Computed values

PbMo2O5(SeO3)2 (P-1, triclinic) was studied in r²SCAN+rVV10, where its field gradient Vzz (Pb) equals -12.7 ×10²¹ V/m² and its field gradient's asymmetry (Pb) equals 0.52.

Within r²SCAN, NaSc4F12 (I4/mmm, tetragonal) is found to have a field gradient Vzz (Na) of -0.28 ×10²¹ V/m², a field gradient's asymmetry (Na) of 0.00, a quadrupole coupling size (Na) of 0.712 MHz, a highest NQR line (Na) of 0.356 MHz, a field gradient Vzz (Sc) of -1.38 ×10²¹ V/m² and a field gradient's asymmetry (Sc) of 0.09.

Mn2CoNi (P4/mmm, tetragonal) was studied in r²SCAN, where its field gradient Vzz (Mn) equals 0.01 ×10²¹ V/m², its field gradient Vzz (Co) equals 1.99 ×10²¹ V/m², its field gradient's asymmetry (Co) equals 0.00, its quadrupole coupling size (Co) equals 20.2 MHz, its highest NQR line (Co) equals 4.34 MHz and its field gradient Vzz (Ni) equals -2.40 ×10²¹ V/m².

Within r²SCAN+rVV10, Y6InSi2Te3 (C2/m, monoclinic) is found to have a field gradient Vzz (In) of 12.3 ×10²¹ V/m², a field gradient's asymmetry (In) of 0.91, a quadrupole coupling size (In) of 230 MHz, a highest NQR line (In) of 35.6 MHz, a field gradient Vzz (Si) of 0.45 ×10²¹ V/m² and a field gradient's asymmetry (Si) of 0.16.

Cu5Zn (Amm2) was studied in r²SCAN, where its field gradient Vzz (Zn) equals 1.15 ×10²¹ V/m², its field gradient's asymmetry (Zn) equals 0.21, its quadrupole coupling size (Zn) equals 3.39 MHz and its highest NQR line (Zn) equals 1.01 MHz.

NaAgMg2Br6 (C2/c, monoclinic) was studied in r²SCAN+rVV10, where its field gradient Vzz (Na) equals -0.42 ×10²¹ V/m², its field gradient's asymmetry (Na) equals 0.16, its quadrupole coupling size (Na) equals 1.07 MHz, its highest NQR line (Na) equals 0.535 MHz, its field gradient Vzz (Ag) equals -0.66 ×10²¹ V/m² and its field gradient's asymmetry (Ag) equals 0.45.

Within r²SCAN, Zr2TaPt (P4/mmm, tetragonal) is found to have a field gradient Vzz (Zr) of 2.34 ×10²¹ V/m², a field gradient's asymmetry (Zr) of 0.00, a quadrupole coupling size (Zr) of 9.94 MHz, a highest NQR line (Zr) of 2.98 MHz, a field gradient Vzz (Ta) of 24.8 ×10²¹ V/m² and a field gradient's asymmetry (Ta) of 0.00.

Within r²SCAN, TiTa3Cr8 (R3m, rhombohedral) is found to have a field gradient Vzz (Ti) of -0.02 ×10²¹ V/m².